Simulation summary

Ta2Nb4GaAl3 [Immm, No. 71] by r²SCAN+rVV10 => V/N 16.8 Å³/atom
CdBe3Te4 (102) [I-42m, No. 121] by r2SCAN => ionization potential (IP) 5.56 eV
TiTc2Si [Fm-3m, No. 225] by r2SCAN => magnetic moment per atom 0.00 μB/atom
Cs8KYZr3As8 [C2, No. 5] by an independent-particle absorption spectrum (r²SCAN, shifted to HSE06's gap) => calculated absorption onset offset E_onset − E_g 0.13 eV